First-principles data

AbBcA BaCcB → AbBcA CbAaC sliding pathway of bilayer α-In2Se3 with its four-coordinate sides on the outside, 1 GPa pressure applied perpendicular to the layers, first letter is the lowest site, anion sites in capitals by r2SCAN+rVV10 (remark: not checked against measurements) -> magnitude of the electrostatic potential step across a lone α-In2Se3 layer on this lattice 1.364 V, 2D elastic constant C11 of one layer 75.8 N/m, 2D elastic constant C12 of one layer 30.2 N/m